crystal; space group; system; theory; result
cesium indium sulfide CsInS2; R-3m, rhombohedral; same cell size and shape as CsScS2; WC; harmonic average of the effective mass of holes over crystal directions 0.659 m_e
Sn2HfSSe5; P3m1, trigonal; +0.75% [1-100] uniaxial strain; HSE06+D3; computed E_gap 1.34 eV
Cs2CdSbH; P21/m; on the lattice of Cs2CdAsH; DFT (PBEsol); "harmonic average of the effective mass of holes over crystal directions 0.323 m_e; median energy of optical transitions 3.438 eV"
HfTiCoSi2; I-4m2; -; DFT (PBEsol); lowest zone-center optical phonon frequency (negative if imaginary) -66.82 cm-1